According to a collision-limit estimate on ωB97M-V//PBE0-D3(BJ) with Lindemann falloff, the gas-phase reaction Rh2Cl2(CO)4 → Rh2Cl2(CO)3 + CO (remark: not checked against measurements) has a log10 of the upper-bound first-order rate constant (s⁻¹) at 300 °C under 100 Pa of N₂ of 1.3.
At the a collision-limit estimate on CCSD(T)//PBE0-D3(BJ) with Lindemann falloff level, the gas-phase reaction Al(CH3)BrCl → Al(CH3)Cl + Br (remark: not checked against measurements) shows a log10 of the upper-bound first-order rate constant (s⁻¹) at 300 °C under 100 Pa of N₂ of -22.5.
According to transition-state theory on ωB97M-V//PBE0-D3(BJ) with Lindemann falloff, the gas-phase reaction CoCp2 → Co + [CH]1[CH][CH][CH]([CH]2[CH][CH][CH][CH]2)[CH]1 (remark: this method missed its lab check on main-group rates; the saddle lies below the separated products; unsure, as CCSD(T) disagrees; spin-contaminated; a ground state's spin is unsure; a bond opens before this saddle, over an unknown barrier; the products need a change of spin) has a log10 of the upper-bound first-order rate constant (s⁻¹) at 300 °C under 100 Pa of N₂ of -17.0.
At the a collision-limit estimate on ωB97M-V//PBE0-D3(BJ) with Lindemann falloff level, the gas-phase reaction CH3NCH2 → CH2N + CH3 (remark: not checked against measurements) shows a log10 of the upper-bound first-order rate constant (s⁻¹) at 300 °C under 100 Pa of N₂ of -11.3.
According to a collision-limit estimate on CCSD(T)//PBE0-D3(BJ) with Lindemann falloff, the gas-phase reaction Al(CH3)2I → Al(CH3)I + CH3 (remark: not checked against measurements) has a log10 of the upper-bound first-order rate constant (s⁻¹) at 300 °C under 100 Pa of N₂ of -12.8.
According to transition-state theory on PBE0-D3(BJ) with Lindemann falloff, the gas-phase reaction Al(MeCp)I2 → AlHI2 + cyclo[C(CH2)CHCHCHCH] (remark: the same calculation in ωB97M-V missed its lab check on main-group rates; the saddle lies below the separated products; a bond opens before this saddle, over an unknown barrier) has a log10 of the upper-bound first-order rate constant (s⁻¹) at 300 °C under 100 Pa of N₂ of -6.2.
According to a collision-limit estimate on CCSD(T)//PBE0-D3(BJ) with Lindemann falloff, the gas-phase reaction AlH2Br → AlHBr + H (remark: not checked against measurements) has a log10 of the upper-bound first-order rate constant (s⁻¹) at 300 °C under 100 Pa of N₂ of -19.6.
According to a collision-limit estimate on PBE0-D3(BJ) with Lindemann falloff, the gas-phase reaction Al(CH3)I2 → Al(CH3)I + I (remark: not checked against measurements) has a log10 of the upper-bound first-order rate constant (s⁻¹) at 300 °C under 100 Pa of N₂ of -13.4.
According to a collision-limit estimate on r2SCAN-D4//PBE0-D3(BJ) with Lindemann falloff, the gas-phase reaction NHCHCHNH → NHCHCNH + H (remark: not checked against measurements) has a log10 of the upper-bound first-order rate constant (s⁻¹) at 300 °C under 100 Pa of N₂ of -15.6.
According to a collision-limit estimate on PBE0-D3(BJ) with Lindemann falloff, the gas-phase reaction CH2F2 → CH2F + F (remark: not checked against measurements) has a log10 of the upper-bound first-order rate constant (s⁻¹) at 300 °C under 100 Pa of N₂ of -29.9.
At the a collision-limit estimate on ωB97M-V//PBE0-D3(BJ) with Lindemann falloff level, the gas-phase reaction PtF5 → PtF4 + F (remark: not checked against measurements; unsure, as CCSD(T) disagrees; spin-orbit coupling is treated only roughly) shows a log10 of the upper-bound first-order rate constant (s⁻¹) at 300 °C under 100 Pa of N₂ of 2.4.
According to a collision-limit estimate on PBE0-D3(BJ) with Lindemann falloff, the gas-phase reaction CH3NHCN → CH3 + NHCN (remark: not checked against measurements) has a log10 of the upper-bound first-order rate constant (s⁻¹) at 300 °C under 100 Pa of N₂ of -11.0.
According to a collision-limit estimate on ωB97M(2)//PBE0-D3(BJ) with Lindemann falloff, the gas-phase reaction Al(N(CH3)2)2F → Al(N(CH3)2)2 + F (remark: not checked against measurements) has a log10 of the upper-bound first-order rate constant (s⁻¹) at 300 °C under 100 Pa of N₂ of -42.8.
At the a collision-limit estimate on PBE0-D3(BJ) with Lindemann falloff level, the gas-phase reaction Zn(C2H5)(hfac) → Zn(C2H5) + hfac (hfac: hexafluoroacetylacetonate) (remark: not checked against measurements) shows a log10 of the upper-bound first-order rate constant (s⁻¹) at 300 °C under 100 Pa of N₂ of -17.8.
According to a collision-limit estimate on PBE0-D3(BJ) with Lindemann falloff, the gas-phase reaction SiCl2(CH3)2 → SiCl2CH3 + CH3 (remark: not checked against measurements) has a log10 of the upper-bound first-order rate constant (s⁻¹) at 300 °C under 100 Pa of N₂ of -15.4.
At the a collision-limit estimate on ωB97M-V//PBE0-D3(BJ) with Lindemann falloff level, the gas-phase reaction MoO2Br2 → MoOBr2 + O (remark: not checked against measurements; unsure, as CCSD(T) disagrees) shows a log10 of the upper-bound first-order rate constant (s⁻¹) at 300 °C under 100 Pa of N₂ of -33.3.